{"formula": "hexagonal scandium indium gallium nitride (Sc4InGaN2)", "sg": "#187", "xc": "BEEF-vdW", "density of states within about 0.4 eV of the Fermi level [states/eV per atom]": 0.524}
{"formula": "tetragonal magnesium iridium gallium boride (Mg2Ir5GaB2)", "sg": "#127", "case": "Zn on the Ga site, sublattice concentration 1/4", "xc": "HSE", "density of states within about 0.4 eV of the Fermi level [states/eV per atom]": 0.213}
{"formula": "hexagonal InTi4SiC2", "sg": "#187", "case": "Ge on the C site, sublattice concentration 1/8", "xc": "SCAN+rVV10", "density of states within about 0.4 eV of the Fermi level [states/eV per atom]": 0.406}
{"formula": "trigonal intermetallic Mg3Y3RhPd2", "sg": "#157", "case": "neutral B interstitial defect, calculated in a cell of 27 atoms", "xc": "r²SCAN+rVV10", "density of states within about 0.4 eV of the Fermi level [states/eV per atom]": 0.642}
{"formula": "triclinic W4TaS8Se2", "sg": "#1", "case": "As on the Se site (site 2 of 2), sublattice concentration 1/4", "xc": "HSE12s", "remark": "doubtful: the average over energy may be far from the value at the Fermi level itself, and can even change the other way", "density of states within about 0.4 eV of the Fermi level [states/eV per atom]": 0.247}
{"formula": "monoclinic thallium gold selenide (TlAuSe)", "sg": "#12", "case": "Cl on the Se site, sublattice concentration 1/12", "xc": "GGA-PBEsol", "remark": "doubtful: the average over energy may be far from the value at the Fermi level itself, and can even change the other way", "density of states within about 0.4 eV of the Fermi level [states/eV per atom]": 0.113}
{"formula": "Hf3Ti2Ge3", "sg": "P63/mcm", "case": "Bi substituting for Ge, 1 in 12", "xc": "GGA-PBEsol", "density of states within about 0.4 eV of the Fermi level [states/eV per atom]": 0.594}
{"formula": "tetragonal intermetallic LaRhAl5", "sg": "#123", "case": "neutral H interstitial defect, calculated in a cell of 28 atoms", "xc": "HSE12s", "density of states within about 0.4 eV of the Fermi level [states/eV per atom]": 0.248}